First-principles data

PET-MAD-S 1.6 (machine-learned potential) gives Ba1 Hf1 O6 Sn1 Sr1 in P4$_{2}$/mmc (ε$_{biax}$ = -1.5% in the (001) plane) a volume of 13.7 Å^3/atom. DFT-PBEsol gives H4Pb2CuO4Cl2 in P4mm (-2% biaxial strain in the (001) plane) an a-axis length of 5.707 angstrom, a c-axis lattice parameter of 5.555 angstrom, a mass density of 5.662 g/cm^3, an average nearest-neighbour interatomic distance of 1.498 angstrom, a d$_{min}$(Cl–first shell) of 2.223 angstrom and a first-shell Cl bond distance (max.) of 2.520 angstrom. Experiment gives unstrained H4Pb2CuO4Cl2 (diaboleite, P4mm) a = 5.84, c = 5.47 Å (single crystal, Weissenberg and Laue X-ray) and a density of 5.42 g/cm³ (single crystal, microbalance).